BaMg<sub>2</sub>Sb<sub>2</sub> (P-3m1); r2SCAN + spin-orbit coupling (remark: The undoped crystal's own electrons and holes change the coefficient by 10 μV/K or more up to 10¹⁸ per cm³ at 900 K, and the second set's often at heavier doping and lower temperature too. Those values hang on the gap, and on giving electrons and holes the same relaxation time. r2SCAN usually makes a gap too narrow. HSE06 gives these bands a gap of 1.14 eV); intrinsic electron or hole concentration at 600 K 4e+15 cm⁻³; intrinsic electron or hole concentration at 900 K 2e+17 cm⁻³
Cu2In2Se3S (C2); HSE06 + spin-orbit coupling; intrinsic electron or hole concentration at 600 K 4.2e+15 cm⁻³; intrinsic electron or hole concentration at 900 K 1.4e+17 cm⁻³